We ran r2SCAN meta-GGA on hcp Pt [P63/mmc] and found that its lowest optical-branch frequency at the BZ center (negative for an imaginary mode) is -35.23 cm^-1.

We ran HSE06 hybrid DFT on Zr6Ag3Al2In [Cmmm] and found that its ΔEf is -0.23 eV atom⁻¹.

When Fe2NiZnN [P4/mmm] is calculated with optB86b-vdW, the magnetic moment is 0.82 μB/atom.

We ran DFT-LDA on SrBa3S4 [R-3m] and found that its ΔEf is -2.46 eV atom⁻¹.

We ran GGA-PBEsol on Pd3In [Pm-3m] ([001] axis strained uniaxially by +1%) and found that its calculated electronic band gap is 0.00 eV.

When MgCdHg2S4 [I-42m] is calculated with DFT-LDA, the volume is 24.1 A^3/atom.

We ran GGA-PBEsol on MgZnO2 [P63mc] and found that its lowest optical-branch frequency at the BZ center (negative for an imaginary mode) is 77.72 cm^-1, its directionally averaged lattice thermal conductivity κL at 300 K is 36.21 W m⁻¹ K⁻¹, its lattice thermal conductivity perpendicular to the c axis at 300 K is 42.25 W m⁻¹ K⁻¹, its κL along the c axis at 300 K is 24.13 W m⁻¹ K⁻¹ and its average κL at 300 K (isotopically pure) is 39.30 W m⁻¹ K⁻¹.

We ran r2SCAN meta-GGA on TiRu3C [Pm-3m] and found that its ΔEf is -0.28 eV atom⁻¹.

We ran GGA-PBEsol on ZnLaCoAl2 [P4/mmm] and found that its ΔEf is -0.39 eV atom⁻¹.

We ran r2SCAN meta-GGA on TiNbRu3Ga [Amm2] (ε = +3% along [001], all other strain components zero) and found that its lowest optical-branch frequency at the BZ center (negative for an imaginary mode) is 117.1 cm^-1.

We ran r2SCAN+SOC on InSi2 [R-3m] and found that its ΔEf is 0.27 eV atom⁻¹.

We ran MS-B86bl on B2 CoAl [Pm-3m] and found that its volume is 11.4 A^3/atom.